Simulation summary

ordered CeCd0.5Hg0.5O3 (R32), under biaxial strain of +1.2% in the (11-20) plane by DFT-PBEsol → E_strained − E_unstrained 1.654 meV atom⁻¹, average in-plane stress (σ_xx + σ_yy)/2 (tensile > 0) 1.654 GPa